Computed values

Si(100)-(2×1), with one NH2 and one H on each dimer, and every NH2 on the same side of the row, reaction N-H* + SiMe3(NMe2) → N-SiMe3* + HNMe2 (SiMe3(NMe2) = (dimethylamino)trimethylsilane), 1.18 nm² cell / ωB97M-V//r²SCAN+rVV10 (remark: r2SCAN+rVV10 missed its lab check on barriers) / activation barrier relative to the adsorbed state: 1.35 eV / TS energy relative to separated reactants: 0.73 eV
α-cristobalite SiO2 cut along the (101) plane and hydroxylated to 4.9 Q³ Si–OH groups per nm², etch step (*O)3SiCl + HF(g) → (*O)2SiClF + *OH (HF breaking the Si-O back bond), 1.63 nm² cell / rev-vdW-DF2//r²SCAN+rVV10 (remark: r2SCAN+rVV10 missed its lab check on barriers) / Ea (from the adsorbed state): 1.51 eV / barrier height relative to the separated reactants: 0.91 eV / backward barrier: 0.24 eV
Re(0001) whose terrace holds 1.0 Cl atoms per nm², etch step *ReCl + *Cl → ReCl2(g) (the Re is an adatom, and takes Cl from the terrace), 1.05 nm² cell / r²SCAN+rVV10 (remark: not checked against measurements; a higher saddle may lie on the way) / reaction barrier: 0.90 eV / reverse activation barrier relative to the adsorbed products: 0.63 eV
4H-SiC(0001) with a monolayer of H (one on each outermost Si atom), etch step (*C)3SiH + HF(g) + H2O(g) → (*C)3SiF + H2(g) + H2O(g) (HF replacing H, with H2O as the proton's relay), 0.98 nm² cell / HSE06-D3(BJ)//r²SCAN+rVV10 with a CCSD(T) cluster correction (remark: r2SCAN+rVV10 missed its lab check on barriers; on the hexagonally stacked one of this polytype's two terraces) / Ea (from the adsorbed state): 1.67 eV / barrier height relative to the separated reactants: 1.10 eV / Ea,rev (from adsorbed products): 2.62 eV
monoclinic ZrO2(-111), hydroxylated (4.5 bridging OH per nm²), reaction C3H9OSi* + H* → C3H10OSi at a full inhibitor layer of (dimethylamino)trimethylsilane (bound by SiMe3(NMe2) + H* → SiC3H9* + C2H7N; 3.0 per nm²), 1.33 nm² cell / ωB97M-V//r²SCAN+rVV10 (remark: r2SCAN+rVV10 missed its lab check on layers' densities and losses) / energy barrier: 0.71 eV / reaction energy to the adsorbed products: 0.67 eV / ΔE_rxn (separated products): 2.18 eV / desorption energy of the gaseous by-product: 1.51 eV
5-fold site on the GaF3(01-12) surface, ligand transfer F* + SiCl2(CH3)2 → Cl* + SiFCl(CH3)2, which hands Cl to a top Ga atom (originally bonded to 5 F), 2.01 nm² cell / RPBE//r²SCAN+rVV10 (remark: r2SCAN+rVV10 missed its lab check on barriers) / Ea from the adsorbed state: 0.64 eV / TS energy relative to separated reactants: 0.77 eV / reverse activation barrier relative to the adsorbed products: 0.69 eV
bare silicon (001) wafer surface, 2×1 reconstructed, reaction Ge2H6(g) → Ge2H5* + H* (dissociative adsorption; Ge2H5 goes to the Ge atom and H to the Si atom) at the two atoms of one dimer (bare Si and bare Ge), 2.36 nm² cell / rev-vdW-DF2//r²SCAN+rVV10 (remark: r2SCAN+rVV10 missed its lab check on barriers; a barrierless path may exist) / Ea from the adsorbed state: 0.44 eV / transition state energy with respect to the isolated reactants: -0.28 eV / reverse activation barrier Ea(rev): 1.91 eV / energetic span of the reaction path (largest rise from any state to a later one): 0.44 eV
pristine TiN(100), reaction [C2H6N]* + Mo(C6H6)2 → [C2H6N]Mo(C6H6)* + C6H6 at a full inhibitor layer of bis(dimethylamino)dimethylsilane (bound by SiMe2(NMe2)2 → SiC4H12N* + C2H6N*; 1.1 per nm²), less one molecule per cell,, 1.78 nm² cell / optB88-vdW//r²SCAN+rVV10 (remark: not checked against measurements; from a constrained structure, not a true saddle; its electronic state is in doubt) / activation barrier relative to the adsorbed state: 2.37 eV
β-Si3N4(0001) slab with surface densities of 6.0 nm⁻² for Cl and 6.0 nm⁻² for NH, reaction Mo(CO)6 → Mo(CO)5* + CO, 1.50 nm² cell / r²SCAN+rVV10 (remark: this method missed its lab check on barriers) / activation barrier relative to the adsorbed state: 1.56 eV / TS energy relative to separated reactants: 1.18 eV
AlN (10-10) surface, NH2:Al = 1:1 and H:N = 1:1 in the top layer, NH2 on Al and H on N, reaction N-H* + SiH2Cl2 → N-SiH2Cl* + HCl (first ligand exchange), 0.93 nm² cell / RPBE//r²SCAN+rVV10 (remark: r2SCAN+rVV10 missed its lab check on barriers; a barrierless path may exist; a higher saddle may lie on the way; the saddle may be that of another motion) / Ea from the adsorbed state: 0.82 eV / transition state energy with respect to the isolated reactants: 1.11 eV / reverse activation energy from an intermediate: 0.95 eV / Ea,overall incl. desorption (largest energy increase from any state to a later one): 1.11 eV
amorphous silicon nitride with excess silicon and 13 at.% incorporated H (SiN:H, simulated as Si52N56H16), reaction Si-N + H2 → Si-H + H-N of one molecule with one Si-N bond, at the bond with the lowest transition state found / r²SCAN on r²SCAN+rVV10 geometries (remark: barely checked against measurements; the glass is a bond-switching model; probably about 0.2 eV too low, to judge by coupled cluster on molecules) / Ea (from the molecule's lowest state next to the bond): 1.31 eV
fluorinated monoclinic HfO2(001), with 7.6 bridging F per nm², etch step HBr(g) → Br (on 1 Hf) + H (on 1 O) (HBr splitting its H-Br bond, starting over Hf and O), 1.06 nm² cell / r²SCAN+rVV10 (remark: not checked against measurements; no saddle was found; the surface is metastable, as it has a lower form) / energy barrier from the start of the reaction path: 0.00 eV
fluorine-doped silicate glass (SiOF) with 7 at% F (Si36F8O68 supercell), reaction Si-O + H2 → Si-H + H-O of one molecule with one Si-O bond, at the bond with the lowest transition state found / r²SCAN on r²SCAN+rVV10 geometries (remark: barely checked against measurements; the glass is a bond-switching model; probably about 0.2 eV too low, to judge by coupled cluster on molecules) / Ea (from the molecule's lowest state next to the bond): 2.25 eV
clean (0001) surface of Co, reaction MoO2Cl* → MoO2* + Cl* (further dissociation; following MoO2Cl2 → MoO2Cl* + Cl*; the grafted Mo is bonded to four Co of the surface), 0.84 nm² cell / r²SCAN+rVV10 (remark: not checked against measurements) / energy barrier: 0.56 eV / reverse activation barrier Ea(rev): 0.05 eV
amorphous Al2O3 with 7.2 OH/nm², reaction [C6H6N]* + Mo(C6H6)2 → [C6H6N]Mo(C6H6)* + C6H6 at a full inhibitor layer of aniline (bound by aniline + OH* → C6H6N* + H2O; 4.5 per nm²), less one molecule per cell,, 1.11 nm² cell / optB88-vdW//r²SCAN+rVV10 (remark: not checked against measurements; from a constrained structure, not a true saddle; one patch of a glass that a learned potential made; the slab has a lower form; the true top may be higher) / activation barrier relative to the adsorbed state: 2.40 eV
monolayer MoS2, with one top S in 16 missing, etch step CCl4(g) → CCl3 (near the surface, with no covalent bond to it) + Cl (on 3 Mo) (CCl4 breaking its C-Cl bond), 1.40 nm² cell / RPBE//r²SCAN+rVV10 (remark: not checked against measurements; the path was followed in a higher electronic state) / Ea from the adsorbed state: 0.71 eV / TS energy relative to separated reactants: 0.98 eV / barrier height for the reverse reaction: 0.39 eV / effective barrier, defined as the largest rise from any state to a later state: 0.98 eV
fluorinated β-Ga2O3(010), with 11.6 F per nm², ligand transfer F* + SiCl4 → Cl* + SiFCl3, which hands Cl to a top Ga atom (originally bonded to 3 F and 2 O; already with 2 Cl in place of as many F), 1.37 nm² cell / HSE06-D3(BJ)//r²SCAN+rVV10 (remark: r2SCAN+rVV10 missed its lab check on barriers; the surface is metastable, as it has a lower form) / Ea from the adsorbed state: 2.18 eV / TS energy relative to separated reactants: 1.52 eV / Ea,overall (largest rise from any state to a later one, incl. desorption): 2.18 eV
Cu(111) (clean surface), reaction C2H5S* → C2H4 + SH* at a full inhibitor layer of ethanethiol (bound by EtSH → C2H5S* + ½ H2; 6.1 per nm²), 1.48 nm² cell / optB88-vdW//r²SCAN+rVV10 (remark: r2SCAN+rVV10 missed its lab check on layers' densities and losses) / energy barrier: 1.63 eV / reaction energy to the adsorbed products: 0.97 eV / ΔE_rxn (separated products): 1.30 eV / desorption energy of the gaseous by-product: 0.33 eV